At the LAK with a full core hole on r²SCAN geometries level, an O atom (of a hydroxyl; neighbours Ga at 1.93 Å (which has 4 O), Ga at 2.05 Å (5 O), In at 2.57 Å (5 O); H at 0.982 Å; 0.98 Å from the defect) at interstitial H (charge +1; as a hydroxyl; nearest metals Ga at 2.3 Å, Ga at 2.5 Å, In at 3.2 Å, Ga at 3.4 Å and In at 3.5 Å) in InGaZnO4 (amorphous, quench rate = 270 K/ps) (1 eV line broadening, absolute energy scale set by the measured peak of ZnO) (remark: not checked against measurements; a learned potential made the glass; includes a lasting rearrangement of the glass) shows a σ_peak of the O K-edge absorption (single peak) of 2.26 Mb.